DFT results

| formula | method | remark | result |
|---|---|---|---|
| In/BP (001) Schottky contact | r2SCAN | - | areal energy density of the interface 0.93 J m-2 |
| tetragonal BaNb7O9 (001) on a tetragonal AgGaS2 (101) substrate | r²SCAN+rVV10 | this method failed a lab check: work of separation | interfacial work of separation 0.83 J m-2 |
| largely disordered Cu3Sc on amorphous Al2O3 | r²SCAN with HSE06 band edges | a learned potential made the glass; doubtful | p-SBH 4.822 eV |
| La/CdS (0001) Schottky contact | r²SCAN with HSE06 band edges | this method failed a lab check: a barrier's change between two contacts on one III–V crystal; this method failed a lab check: a barrier's change between two nitrides or other such compounds on Si or Ge | n-SBH -0.33 eV; p-SBH 2.50 eV |